DFT results

r2SCAN+U predicts that Sr₄MnRuO₈ [P4/mmm, #123] has a shear modulus of 77.1 GPa, a modulus of elasticity of 195 GPa, a negative ratio of transverse to axial strain of 0.26, a theoretical density of 5.63 g/cc, a bulk modulus B of 137 GPa and an AU of 0.08.
r2SCAN+rVV10 predicts that Mn2Se3S [P-3m1] has a shear modulus of 20.5 GPa, a modulus of elasticity of 51.8 GPa, a negative ratio of transverse to axial strain of 0.26, a theoretical density of 5.18 g/cc, a bulk modulus B of 28.0 GPa and an AU of 3.9.